DFT results

formula & space group & theory & remark & energy of mixing from NaH and RbH in the Fm-3m structure [meV/atom] \\
\hline
RbNaH2 & P4/mmm & PBEsol+D3(BJ) & doubtful: the cell and its end members may not have kept one structure & 111.4 \\